Computed values

Formula & Symmetry & Theory & Computed minimum direct energy gap [eV] \\
\hline
KIBr & Cm & DFT (r2SCAN) & 1.793 \\
ZnInPTe & R3m & PBEsol+D3 & 0.405 \\